Simulation summary

a-InGaZnO (In:Ga:Zn = 2:1:1), Ga atom (neighbours O at 1.83, 1.87 and 1.95 Å; H at 1.53 Å; nearest metal Zn at 2.78 Å; 1.53 Å from the defect) at an O vacancy with one H 3.1 Å away (charge -1; as H on metal; the missing O was bonded to 1 Ga and 2 Zn; the metals nearest to the vacant site are Zn at 1.6 Å, Ga at 1.6 Å, Zn at 2.2 Å, Zn at 2.6 Å and In at 3.3 Å) by HSE06 on r2SCAN geometries (remark: such values missed their lab check; a learned potential made the glass; the structure isn't a minimum in HSE06; it may ionize in a larger cell; metals trap two of the electrons, and in HSE06 such forms are almost never as stable as charge +1; the sign means little, as η is near 1) => ⁷¹Ga QCC (C_Q) 28.9 MHz, quadrupole asymmetry parameter η 0.96
wurtzite GaN, Li_Ga–F_i, total magnetic moment 1 μB for q = 0 and 0 μB for q = -1 by HSE06 (remark: the same atoms are lower as another defect; such values missed their lab check) => PL band width W(0 K) for electron capture by the 0 state 0.44 eV
NbAl3 (space group I4/mmm), Ca on Al's site, the lowest of the inequivalent sites by r2SCAN (remark: not checked against measurements) => dissolution energy of Ca with elemental bulk Ca and Al as reference states 2.64 eV
(Ca, Si)-codoped Al0.67Sc0.33N in the rocksalt structure (2.08% and 2.08% of cation sites, respectively), zero stress, one Al30Sc16SiCaN48 special quasirandom structure (SQS) by r2SCAN+rVV10 => average Bader charge per Al atom 2.52 e, average Bader charge per Sc atom 1.89 e, average Bader charge per Ca atom 1.36 e, average Bader charge per Si atom 3.09 e, average Bader charge per N atom -2.30 e
the second transition state in the aqueous cleavage of the Si-N bond of SiF3-N(CH3)2 (a cluster model of SiCN) by F⁻, 3 further explicit waters, etchant at 1 mol/L, associative path; at this point: Si-O forms by B3LYP-D4/C-PCM => Si–N(leaving group) distance 1.746 Å, unsigned wavenumber of the imaginary mode 84 cm⁻¹, bond-forming Si–O distance 2.902 Å, bond angle between the attacking and departing groups 176 °
SiH2I adsorbate on CoSi2(111) (Si termination) precovered with diisopropyl-diazabutadiene at 0.7 nm⁻², 1.49 nm² cell, iPr-dad: 1,4-diisopropyl-1,4-diazabutadiene by rev-vdW-DF2 => shortest interfacial Si–Co bond, adsorbate Si to surface Co 2.30 Å, minimum Si-Si bond length between adsorbate and surface 2.79 Å, intramolecular Si–H bond length of the adsorbed species 1.50 Å, intramolecular Si–I bond length of the adsorbed species 2.59 Å
wurtzite AlN, Ga_Al–Vac_Al, charge 0, spin 3/2, about Cs symmetry, nucleus: Al with 4 N at 1.86 to 1.89 Å, 1.86 Å from the atom with the most spin, mean of 2 alike, the higher in isotropic coupling's size of 2 such by DD-PBE0 on HSE06 geometries => ²⁷Al nuclear quadrupole coupling constant (NQCC) -2.70 MHz, N↑ − N↓ in the atom's Voronoi cell -0.001 electrons
hydroxylated α-Al2O3(0001) surface with 15.3 bridging OH groups per nm², band of the O-H stretch of weakly hydrogen-bonded OH bonded to two Al (one mode per cell) at the reacting site after the step O-H* + Hf(MeCp)2Me(OMe) → O-Hf(MeCp)2(OMe)* + CH4, lateral cell size 1.4 nm² by rev-vdW-DF2 (remark: not checked against measurements; the product may have lower forms) => integrated IR absorption intensity per cell, polarised along the surface normal 22 km/mol
Zn2SnO4 (space group P4122, #91), Ni_i by HSE06 (remark: this charge state isn't settled) => nearest-neighbor Ni-O distance (charge state +3) 1.89 Å, nearest-neighbor Ni-O distance (charge state +2) 2.05 Å, nearest-neighbor Ni-O distance (charge state +1) 1.86 Å
initially clean Rh(100) after adsorption of 13.9 Cl atoms per nm², lateral cell area of 1.15 nm² by r2SCAN+rVV10 (remark: a rebuilt layer, which a real surface needn't reach; its electronic state is in doubt; r2SCAN+rVV10's magnetism here may be an artefact) => mean Bader charge of added Cl bonded to 2 Rh -0.35 e, d_Cl-Rh (avg.), added Cl bound to 2 Rh 2.360 Å
OH-covered monoclinic HfO2(-111) (2.3 terminal OH nm⁻², 2.3 bridging OH nm⁻²), band of the skeletal bend at Hf bonded to six O (mixed with the In-O stretch of O bonded to two Hf and In; symmetric Hf-O stretch of O bonded to two Hf and In; one mode per cell) at the reacting site after the step O-H* + InMe3 → O-InMe2* + CH4, lateral cell size 1.3 nm² by PBEsol (remark: not checked against measurements; another conformer than in r2SCAN+rVV10; noisy force constants; the product may have lower forms) => integrated IR absorption intensity per cell, polarised along the surface normal 98 km/mol
non-crystalline MgAl2O4, one He atom, at one cell's bottleneck, in a ring of 4 Al and 4 O atoms, centred 1.67 Å from the nearest atom of the undisturbed glass, closest contact He to Al 2.00 Å by PBE0-D3(BJ) on r2SCAN+rVV10 geometries (remark: not checked against measurements; a learned potential made the glass; bonds of the glass change) => overall permeation barrier along the optimal minimum-energy path (MEP) through the glass, referenced to the isolated gas species 1.61 eV, activation energy for diffusion, from the most stable site to the top of the easiest path through the glass 1.39 eV